Simulation summary

crystal & symmetry & case & functional & result \\
\hline
ZnCdTeSe & P4/mmm & - & r²SCAN & N(E) within ~0.2 eV of E_F 0.351 states/eV per atom; average electron speed at the Fermi level 4.449 10⁵ m/s \\
ZrNbPt2Pd4 & P4/mmm & - & rev-vdW-DF2 & N(E) within ~0.2 eV of E_F 0.934 states/eV per atom \\
Zr2Si & P63/mmc & - & OFR2 & N(E) within ~0.2 eV of E_F 0.368 states/eV per atom; total-energy difference E − E_I4/mcm 184.4 meV atom⁻¹ \\
ZnTiGa2 & P4/mmm & lattice fixed to that of MgTiGa2 & WC & N(E) within ~0.2 eV of E_F 0.336 states/eV per atom; average electron speed at the Fermi level 6.187 10⁵ m/s; G_VRH 52.67 GPa; Young's modulus (Voigt–Reuss–Hill average) 127.4 GPa; C11 136.9 GPa; C12 28.37 GPa \\